Simulation summary

Crystal  Space group  System  measured  Theory  Remark  Result
gas-phase ion-pair formation e⁻ + GaH3(py) → GaH2(py)⁺ + H⁻ + e⁻  -  py: pyridine  -  CCSD(T)//ωB97X-D3(BJ)  not checked against measurements  E_th (thermochemical, 0 K) 7.87 eV
clean NiO(100)  -  reaction Ni* + Ga(CH3)3(g) → [1 Ga in Ni's place, with 1 CH3 adsorbed]* + Ni(CH3)2(g) at a top Ni atom (originally bonded to 5 O), in-plane supercell area: 1.38 nm2  -  r²SCAN+rVV10  not checked against measurements; another spin state is close in energy  energy change of the conversion reaction 1.21 eV
asymmetric 27.8° grain boundary (2 -8 7)/(-10 4 1) (Σ13) in CsCl-type RuAl  -  -  -  r²SCAN + Landauer transport  this method missed its lab check on pure metals' clean boundaries; a lower structure may exist; a form of nearly equal energy has another resistance  specific resistance 1.45 fΩ m²; average electron reflection coefficient, incident from the (2 -8 7) grain 66.8 %; average electron reflection coefficient, incident from the (-10 4 1) grain 65.5 %; Landauer G/A 0.4549 ×10¹⁵ S/m²
additional molybdenum atom in an amorphous SiBCN matrix containing 8% hydrogen  -  E_F = E_g/2 above the VBM  -  r²SCAN+rVV10 on r²SCAN geometries  not checked against measurements; the glass is a bond-switching model; no lower charge was tried; the guest binds to a flaw of the glass in some cells  ground-state charge state 0.00 e
substitutional Ru on the W site in freestanding 2H-WS2 monolayer  -  -  -  dielectric-dependent range-separated hybrid r²SCAN  such values missed their lab check  acceptor level (0/-) above E_v 2.46 eV; acceptor level (0/-) below E_c 0.47 eV; (0/-1) charge transition level relative to the vacuum level -3.97 eV
elementary step C2H5* → CH3* + CH2* on θ-CuAl2(001) with Al termination  -  -  -  rev-vdW-DF2  this method missed its lab check  intrinsic activation energy of the surface step, from the adsorbed reactant 1.72 eV
β-Si3N4(0001) with 6.0 NH2 and 6.0 NH per nm²  -  band of the antisymmetric Si-N stretch of N bonded to Hf and two Si (one mode per cell) at the reacting site after the step N-HfCl3* + NH3 → N-HfCl2(NH2)* + HCl (earlier: HfCl4 binds at N-H and loses Cl as HCl), 1.5 nm² cell  -  r²SCAN+rVV10  the product may have lower forms  bond length averaged over the stretching bonds 1.696 Å; bond-parallel Cartesian force constant k_∥ between the two bonded atoms 20.2 eV/Å²; contribution of the assigned motion to the band 68 %
carbon-doped oxide (SiCOH) with one CH3 for every three Si (amorphous Si30C10O55H30 model)  -  reaction Si-O + H2O → Si-OH + H-O of one molecule with one Si-O bond, a single typical 1.6 Å bond between the attacked Si (bound to 4 O) and the leaving O (bound to 2 Si, bond angle 145°)  -  PBE0-D3(BJ) on r²SCAN+rVV10 geometries  the glass is a bond-switching model  calculated electronic gap of the cell at k = 0 before the gas molecule enters 7.95 eV; calculated zone-center band gap of the supercell with the intact molecule next to the reaction site 7.70 eV; calculated transition-state band gap at Γ 7.73 eV; calculated supercell band gap at Γ in the product state 7.72 eV
reaction Ti(CH3CH(CH3)O)4(NH2)* + H* → Ti(CH3CH(CH3)O)3(NH2)* + CH3CH(CH3)OH* on N/Ti-terminated TiN(100)  -  -  -  harmonic transition-state theory on rev-vdW-DF2  this method missed its lab check on barriers; the saddle is only one stage's, and another may be higher; the barrier may be too low, as DFT didn't follow the whole path; DFT didn't follow the whole path  log10(k_f/s⁻¹) at 200 °C, per site at unit coverages -2.5; log10(k_f/s⁻¹) at 300 °C, per site at unit coverages 0.4; log10(k_f/s⁻¹) at 400 °C, per site at unit coverages 2.4; log10 of the reverse reaction rate per site in s⁻¹ at unit coverages and 300 °C 3.2
Cu  Fm-3m  substitutional-interstitial Ni-O pair (Ni on the Cu site), 108-site cell, d_pair = 4.03 Å, 1 host neighbor in common, CN(O–Cu) = 6  -  r2SCAN meta-GGA  -  relaxation volume difference ΔΩ_rel (pair minus sum of isolated defects) -0.2 Å3; max. displacement of a matrix atom 0.19 Å; Bader charge on Ni -0.06 e; minimum Ni-Cu distance 2.43 Å; Ni off-site displacement 0.05 Å; Bader charge on O -1.14 e
amorphous Al2O3 with a surface OH density of 7.2 nm⁻²  -  Mo atom (bonded to 6 F, and to O of the surface) of intact adsorbed MoF6, adsorbed at a surface density of 0.90 × 10¹⁴ per cm²  -  r²SCAN on r²SCAN+rVV10 geometries  one small patch, and a learned potential made the glass; the surface is metastable, as it has a lower form; includes a rearrangement of the slab; at best metastable, as a reacted form is lower; a bond of the surface opens; less sure, as electrons probably drifted into a level that the hole pulls down  final-state Bader charge of Mo, including the core-hole charge 2.77 e; Bader electrons gained by the adsorbate upon core-hole creation (overestimates the charge transfer) 0.62
titanium cluster (n = 6) on a bare GaN(10-10) substrate  -  best structure from the search, no reaction with the substrate  -  HSE06+D3(BJ)//r²SCAN+rVV10  the same calculation in r2SCAN+rVV10 missed its lab check; a larger cell may hold a lower, longer shape; rests on an intact structure that is metastable against reacting with the surface  average adatom–adatom binding energy per atom of the cluster, isolated-adatom reference (positive = attractive) 0.09 eV; E_b/n relative to isolated gas-phase atoms (positive = bound) 4.24 eV; E_frag (4 + 2 atoms, fragments adsorbed) -0.25 eV
reactant complex of the gas-phase reaction Ru(cymene) + Si(OH)(NH2)3 → RuH(OSi(NH2)3)(cymene)  -  triplet; second reactant: a molecular model of a silanol on nitride; surface modeled: silicon nitride; cymene: p-cymene  -  PW6B95-D3(BJ)//ωB97X-D3(BJ) (ωB97X-V for some structures)  not checked against measurements  ΔH_298 with respect to the isolated reactants -113.5 kJ/mol
out-diffusion of oxygen at the (0001) face of ruthenium  -  O overlayer of areal density 5.2 nm⁻² (3 atoms per cell), most weakly held atom rising from its optimal site 2.15 to 4.3 Å beneath the surface to its optimal site no more than 2.15 Å beneath it, remainder left adsorbed  -  rev-vdW-DF2  not checked against measurements  E_a (overall, without ZPE) 1.48 eV; zero-point energy (ZPE) contribution to the activation barrier -0.03 eV; preexponential factor A at 300 °C 8.7e+12 s⁻¹
P42/nmc tetragonal ZrO2, Zn on 3.12% of cation sites, compensating O vacancies on 1.56% of O sites  -  -2% biaxial strain relative to the polar phase's (001) plane, lowest-energy orientation for this phase, one Zr31ZnO63 SQS cell  -  r²SCAN+rVV10  -  volume per cation 33.31 Å3; σ_in-plane, mean (+ tensile, − compressive) -2.8 GPa
4-layer stack of InSe in AbbA CaaC BccB CbbC stacking  -  registry given bottom first, anions in caps  -  HSE06 on r²SCAN+rVV10 geometries  not checked against measurements  valence band maximum with respect to the top-side vacuum level, at 0.11 of the Γ→K distance -5.932 eV; wavefunction weight on layer 1 from the bottom at the valence band edge E_v 15 %; wavefunction weight on layer 2 from the bottom at the valence band edge E_v 36 %; wavefunction weight on layer 3 from the bottom at the valence band edge E_v 35 %; wavefunction weight on layer 4 from the bottom at the valence band edge E_v 14 %; conduction band edge at Γ with respect to the vacuum level above the slab -4.420 eV
HfZrO4  P21  interstitial Al, an ordered alloy  -  r2SCAN meta-GGA  -  nearest-neighbour distance d_NN of Al (neighbour: O), charge +3 1.81 Å; nearest-neighbour distance d_NN of Al (neighbour: O), charge +2 1.82 Å; nearest-neighbour distance d_NN of Al (neighbour: O), charge +1 1.80 Å; nearest-neighbour distance d_NN of Al (neighbour: O), charge 0 1.82 Å; nearest-neighbour distance d_NN of Al (neighbour: O), charge -1 1.83 Å
isolated neutral Cl–Nb diatomic system  -  energetically lowest electronic state obtained  -  scalar-relativistic r²SCAN  -  E_HOMO at R = 0.25 Å -5.21 eV; E_HOMO at R = 0.3 Å -5.04 eV; E_HOMO at R = 0.35 Å -4.73 eV; E_HOMO at R = 0.4 Å -3.76 eV; E_HOMO at R = 0.45 Å -3.69 eV; E_HOMO at R = 0.5 Å -3.74 eV
formation of Ir(acac)2* + acac* from Ir(acac)3* on Ir(211)  -  acac: acetylacetonate  -  r²SCAN+rVV10//rev-vdW-DF2  this method puts whole depositions too far uphill  energy change of the surface reaction, each species adsorbed on its own -3.73 eV
TaC (tantalum carbide)  Fm-3m  -  formation enthalpy -144.1 kJ/mol, or -0.7467 eV/atom (298 K)  RPBE on rescaled r²SCAN geometries  -  heat of formation -0.64 eV/atom
BH3 on a Si(100)-(2×1) slab whose dimer atoms each carry one Cl  -  coverage 0.85 per nm², reacted: its B on 2 Si, inserted into a surface bond, and in the surface 1 Si-Si bond opened  -  HSE06-D3//r²SCAN+rVV10  not checked against measurements; counts from the monomer, though the vapour can be largely dimers; other products may be lower  reactive adsorption energy from the gas (negative if exothermic) -0.57 eV
4H-SiC  -  Fe incorporated on the Si sublattice (Fe_Si), 4H polytype, charge +2, spin 1, on the hexagonal site of Si, about C3v symmetry, nucleus: C with 4 Si at 1.87 to 1.90 Å, 3.61 Å from the atom with the most spin, mean of 9 alike  -  HSE06 hybrid DFT  may be spin-contaminated  ¹³C Fermi contact term a 0.63 MHz; b(¹³C) (where A∥ = a + 2b) 0.59 MHz; net spin within the atom's Voronoi cell -0.001 electrons; p-projected spin magnetization within the atom's PAW sphere -0.001 electrons
Ta((CH3)3CN)(CH3NCH2)(N(CH3)2)2 adsorbed on N-terminated ε-TaN(10-11)  -  -  -  rev-vdW-DF2  -  sum of net atomic Bader charges over the adsorbate -0.44 e; adsorption-induced work function change at a coverage of one adsorbate per 1.96 nm² -0.92 eV; harmonic ν_max of the adsorbate 3037 cm-1
amorphous SiO2 with 4.1 OH per nm²  -  etch step (*O)3Si(OH) + HF(g) → (*O)3SiF + H2O(g) (HF replacing OH, with a neighbouring group of the surface as the proton's relay), at a site where one Si atom starts bonded to O at 1.59, O at 1.61, O at 1.64, O at 1.65 Å, 1.45 nm² cell  -  r²SCAN+rVV10  not checked against measurements; one patch of a glass that a learned potential made; one site of one small amorphous model; the surface is metastable, as it has a lower form  adsorption energy of the reactant in the initial state, negative when bound -0.78 eV; reaction energy at infinite separation of both reactants and products -0.34 eV; reaction energy from the separated reactants to the adsorbed products, before desorption -0.41 eV; energy of the desorbed gaseous product relative to its adsorbed state 0.07 eV
tetragonal (P42/nmc) HfO2 with Sc on 12.5% of the cation sites and Nb on 12.5% of the cation sites  -  stress-free, one quasi-random Hf24Sc4Nb4O64 cell  -  HSE06 hybrid DFT  not checked against measurements; the tetragonal cell is distorted, and is tetragonal only on average  calculated band gap (counting any defect levels) 4.91 eV
a free-standing (101) film of 6 cation layers cut from rutile (P42/mnm) SnO2  -  at -2% biaxial strain, bare  -  one-shot HSE06 on r²SCAN+rVV10 orbitals and geometries  not checked against measurements; a one-shot gap may be too wide; the k-mesh can miss a band edge  electron affinity averaged over both surfaces 5.85 eV; calculated band gap (counting any surface states) 2.66 eV
bare NiAl(110)  -  Cl atom (bonded to Ta, and to Al of the surface; one of 4 alike) of intact adsorbed TaCl5, coverage 1.08 per nm²  -  RPBE ΔSCF on r²SCAN+rVV10 geometries  its lab check passed, but had no case like this  Cl 2p3/2 binding energy (referenced to the Fermi level, calibrated to one measured line) 198.93 eV
a 3-atom W cluster on bare WC(0001), ending in W  -  lowest form found, unreacted with the surface  -  r²SCAN+rVV10  this method missed its lab check  average adatom–adatom binding energy per atom of the cluster, isolated-adatom reference (positive = attractive) 0.38 eV; detachment energy of one atom to an isolated adatom 0.76 eV; excess energy per atom relative to the bulk metal 1.84 eV; E_b/n relative to isolated gas-phase atoms (positive = bound) 6.51 eV
monoclinic HfO2  P2_1/c  diffusion of interstitial Ti, path: the lowest for long-range travel along one line, charge +4  -  r2SCAN meta-GGA  a rival form or path lies close; it may have changed its form; not checked against measurements  diffusion barrier at -2% equibiaxial strain in the (001) plane 2.407 eV; diffusion barrier at +2% equibiaxial strain in the (001) plane 2.413 eV
Sn-for-Hf substitution in a freestanding 1T-phase HfSe2 monolayer  -  -  -  dielectric-dependent range-separated hybrid r²SCAN  -  q at E_F = E_VBM + E_g/2 0.00 e; largest stable q (signed) 0.00 e; minimum stable defect charge q_min -2 e
polar orthorhombic (Pca21) HfO2 with Mg on 3.12% of the cation sites and compensating vacancies on 1.56% of the O sites  -  clamped to the polar phase's (001) plane at +3% biaxial strain, in its own lowest orientation, one quasi-random Hf31MgO63 cell  -  HSE06 on r²SCAN+rVV10 geometries  not checked against measurements  calculated band gap (counting any defect levels) 5.44 eV
amorphous Ta2O5 with 4.7 OH per nm²  -  tricarbonyl(trimethylenemethane)ruthenium adsorbed on a full inhibitor layer of ethanol (bound by EtOH + OH* → C2H5O* + H2O; 4.7 per nm²), 1.27 nm² cell  -  transition-state theory on r²SCAN+rVV10  not checked against measurements; one patch of a glass that a learned potential made; the slab has a lower form; with estimated vibrations  log10 of the rate coefficient for molecular desorption in s⁻¹ at 150 °C 12.6